Computed values

At the LAK level, IrAg2CuAl2 (P-4m2) (at 16 GPa) shows a density of states N(E) averaged over approximately EF ± 0.2 eV of 0.284 states/eV per atom.

At the LDA+SOC level, Sn2S2SeTe (P3m1, trigonal) (under +3.38% shear between [11-20] and [1-100]) shows a density of states N(E) averaged over approximately EF ± 0.2 eV of 0.243 states/eV per atom.

According to r²SCAN, TaPb2FeSe6 (Fm-3m, cubic) has a density of states N(E) averaged over approximately EF ± 0.2 eV of 0.429 states/eV per atom, a spin polarisation of the electronic states near the Fermi level of -54.72 % and a largest on-site spin moment of 3.565 μ_B.

According to revTPSS, Pt3PdGeSi3 (Pm) has a density of states N(E) averaged over approximately EF ± 0.2 eV of 0.244 states/eV per atom.

At the optB88-vdW level, Al4AgMn (I4/mmm, tetragonal) shows a density of states N(E) averaged over approximately EF ± 0.2 eV of 0.424 states/eV per atom and a largest on-site spin moment of 1.311 μ_B.

At the LDA level, Ni2PtCo (Pmmm, orthorhombic) shows a density of states N(E) averaged over approximately EF ± 0.2 eV of 1.255 states/eV per atom, an average band velocity magnitude at EF of 2.555 10⁵ m/s, a spin polarisation of the electronic states near the Fermi level of -62.18 % and a largest on-site spin moment of 1.733 μ_B.

At the PBEsol level, TaNbWC3 (Imm2) shows a density of states N(E) averaged over approximately EF ± 0.2 eV of 0.389 states/eV per atom, an intraband plasma frequency ωp (isotropic average) of 7.057 eV and a product of resistivity and electron mean free path, averaged over directions of 7.582 10⁻¹⁶ Ω m².

At the WC level, Hf3InN4 (Pm-3m) shows a density of states N(E) averaged over approximately EF ± 0.2 eV of 0.312 states/eV per atom.

According to LDA, ordered TiGa0.5Al0.5 (Pmmm, orthorhombic) has a density of states N(E) averaged over approximately EF ± 0.2 eV of 0.849 states/eV per atom.

At the PBEsol level, RuPd3Pt2Si3 (Pm, monoclinic) (-1.5% strain applied along the [100] axis) shows a density of states N(E) averaged over approximately EF ± 0.2 eV of 0.405 states/eV per atom, a strain energy of 1.259 meV per atom and a σ (uniaxial, tension positive) of -1.903 GPa.

At the PBEsol level, MoNbTa2P4 (P3m1, trigonal) ((0001)-plane biaxial strain: +4.5%) shows a density of states N(E) averaged over approximately EF ± 0.2 eV of 0.279 states/eV per atom, a strain energy of 52.55 meV per atom and an average in-plane stress (tensile positive) of 11.82 GPa.

According to AM05, FePtNi2 (P-6m2) (-1.2% uniaxial strain along [1-100]) has a density of states N(E) averaged over approximately EF ± 0.2 eV of 1.065 states/eV per atom, an average band velocity magnitude at EF of 2.968 10⁵ m/s, a spin polarisation of the electronic states near the Fermi level of -63.03 % and a largest on-site spin moment of 2.654 μ_B.

At the LDA level, Pt3IrMo4 (Pmm2, orthorhombic) (-2.25% biaxial strain parallel to (001), zero out-of-plane strain) shows a density of states N(E) averaged over approximately EF ± 0.2 eV of 0.541 states/eV per atom and an average in-plane stress (tensile positive) of -20.55 GPa.

According to r²SCAN+SOC, W2ZrN3 (I4/mmm, tetragonal) has a density of states N(E) averaged over approximately EF ± 0.2 eV of 0.484 states/eV per atom.

At the r²SCAN level, NiPd2PtGe4 (Pm, monoclinic) ((001)-plane biaxial strain: +1%) shows a density of states N(E) averaged over approximately EF ± 0.2 eV of 0.286 states/eV per atom.

At the WC level, AlRu2W (Fm-3m, cubic) shows a density of states N(E) averaged over approximately EF ± 0.2 eV of 1.028 states/eV per atom and an average band velocity magnitude at EF of 2.459 10⁵ m/s.

At the PBE level, Cs2WBr3I3 (R3m) shows a density of states N(E) averaged over approximately EF ± 0.2 eV of 1.163 states/eV per atom.

According to PBEsol, PdCo3 (C2/m, monoclinic) ((001)-plane biaxial strain: -1.5%) has a density of states N(E) averaged over approximately EF ± 0.2 eV of 1.009 states/eV per atom, a spin polarisation of the electronic states near the Fermi level of -72.24 % and a largest on-site spin moment of 1.719 μ_B.

According to r²SCAN, ReSSe (R3m, rhombohedral) has a density of states N(E) averaged over approximately EF ± 0.2 eV of 0.670 states/eV per atom and an average band velocity magnitude at EF of 3.634 10⁵ m/s.

According to WC, MnSnSe3 (R3) (+2% uniaxial strain along [0001], other dimensions held) has a density of states N(E) averaged over approximately EF ± 0.2 eV of 0.415 states/eV per atom, a spin polarisation of the electronic states near the Fermi level of 13.75 % and a largest on-site spin moment of 4.127 μ_B.

According to revTPSS, AlTi (Cmmm, orthorhombic) (lattice parameters set to MoAl values) has a density of states N(E) averaged over approximately EF ± 0.2 eV of 1.043 states/eV per atom.

According to r²SCAN, ordered AlAs0.5Sb0.5 (Cm, monoclinic) has a density of states N(E) averaged over approximately EF ± 0.2 eV of 0.339 states/eV per atom.

According to r²SCAN, ReMoS2Se2 (P-6m2, hexagonal) ((0001)-plane biaxial strain: +2.4%) has a density of states N(E) averaged over approximately EF ± 0.2 eV of 0.523 states/eV per atom.

At the WC level, PtNi3Si4 (Pm, monoclinic) (under +6.75% shear between [100] and [010]) shows a density of states N(E) averaged over approximately EF ± 0.2 eV of 0.309 states/eV per atom.

At the PBEsol level, zinc blende BiGa shows a density of states N(E) averaged over approximately EF ± 0.2 eV of 0.095 states/eV per atom.

At the LDA level, millerite-type NiSe shows a density of states N(E) averaged over approximately EF ± 0.2 eV of 0.553 states/eV per atom.

At the BLYP level, Zn3CdB (P6/mmm, hexagonal) (at 6 gigapascals) (remark: doubtful) shows a density of states N(E) averaged over approximately EF ± 0.2 eV of 0.271 states/eV per atom.

At the PBEsol level, Zr2Hf2CN2 (R3m, rhombohedral) ((0001)-plane biaxial strain: -0.75%) shows a density of states N(E) averaged over approximately EF ± 0.2 eV of 0.386 states/eV per atom, a strain energy of 2.057 meV per atom and an average in-plane stress (tensile positive) of -3.283 GPa.

At the r²SCAN level, ReMoTe4 (P-6m2, hexagonal) shows a density of states N(E) averaged over approximately EF ± 0.2 eV of 0.317 states/eV per atom, a spin polarisation of the electronic states near the Fermi level of 77.57 % and a largest on-site spin moment of 0.882 μ_B.

According to PBE, W3Mo4 (Fmmm) (-0.8% biaxial strain in the (001) plane) has a density of states N(E) averaged over approximately EF ± 0.2 eV of 0.569 states/eV per atom, a strain energy of 3.252 meV per atom and an average in-plane stress (tensile positive) of -3.944 GPa.

According to LDA, V3Zr2N5 (R-3m, rhombohedral) (-0.75% strain applied along the [0001] axis) has a density of states N(E) averaged over approximately EF ± 0.2 eV of 0.716 states/eV per atom.

According to PBE+D3(BJ), WNbS4 (P-6m2, hexagonal) ((0001)-plane biaxial strain: -1%) has a density of states N(E) averaged over approximately EF ± 0.2 eV of 0.413 states/eV per atom, a strain energy of 3.153 meV per atom and an average in-plane stress (tensile positive) of -2.814 GPa.